V2Pt9Ag [P4/mmm]
functional: PBEsol+DMFT
largest persistent d-electron local moment in the paramagnet: 0.814 μ_B
highest instantaneous on-site magnetic moment of the d electrons: 2.010 μ_B